orthorhombic Mg₃B₂N₄ (Ccce), Li_{Mg} | r2SCAN, against HSE06's band edges | acceptor ionization energy 1.45 eV | deepest defect transition level, from the nearer of the VBM and CBM 1.45 eV
beta-silver(I) iodide | HSE06 | calculated minimum direct band gap 2.53 eV | calculated Eg (with SOC) 2.25 eV [experiment: band gap 2.8 eV (wurtzite, 300 K)]